Simulation summary

Formula, Space group, Case, Method, Remark, Result
rock-salt SrO, Fm-3m, +1.2% shear strain between [001] and [110], sX-LDA, -, lowest optical phonon at the zone centre (negative if imaginary) 239.9 cm⁻¹
YTiNO2, I212121, -, GGA-PBEsol, -, transverse speed of sound in a polycrystal 4.305 km/s; elastic Debye temperature 636.7 K
Y3Sc2AlN6, P3m1, -, r²SCAN, -, hole mass (harmonic mean over directions) 0.440 m_e
AgAuI2, P63/mmc, lattice fixed to that of KAuI2, r²SCAN, -, mean distance to the nearest neighbour 2.838 Å; mean distance from the Ag site to its 6 nearest neighbours 3.542 Å
ordered Zr0.5Hf0.5Ru, P4/mmm, lattice fixed to that of ZrTaRu2, GGA-PBEsol, -, "density of states within about 0.2 eV of the Fermi level 0.344 states/eV per atom; mean Fermi velocity 5.220 10⁵ m/s; Drude plasma energy (mean over directions) 4.916 eV; Drude plasma energy (in the basal plane) 5.074 eV; Drude plasma energy (along c) 4.582 eV; resistivity times mean free path, ρλ (mean over directions) 14.95 10⁻¹⁶ Ω m²"
VTi2W3, P4/mmm, -, HSE, without LO-TO splitting, highest zone-center phonon 266 cm-1
KInCl3, R3, -, MS0, -, volume 32.0 Å³/atom
tungsten trisulphide (WS3), P21/c, -, GGA-PBEsol, -, volume 24.1 Å³/atom